First-principles data

the reaction 1/2 [Cu(Me-amd)]2(g) + 1/8 O2(g) → Cu(s) + 3/4 HMe-amd(g) + 1/4 CH3NC(CH3)NCO(g), HMe-amd: N,N'-dimethylacetamidine, Me-amd: N,N'-dimethylacetamidinate
functional: optB88-vdW//rev-vdW-DF2
remark: this method missed its lab check, putting depositions too far uphill
electronic reaction energy: -0.74 eV
reaction free energy with each gas at 1 bar (200 °C): -1.13 eV
reaction free energy with each gas at 1 bar (300 °C): -1.21 eV
reaction free energy with each gas at 1 bar (400 °C): -1.29 eV